{"compound": "NbCu₅", "space_group": "P6₃22", "method": "r2SCAN meta-GGA", "remark": "doubtful: the average over energy may be far from the value at the Fermi level itself, and can even change the other way", "electronic density of states near the Fermi level (within about 0.4 eV) [states/eV per atom]": 0.570}
{"compound": "Nb3WO8", "space_group": "P2/m", "method": "LAK", "electronic density of states near the Fermi level (within about 0.4 eV) [states/eV per atom]": 0.419}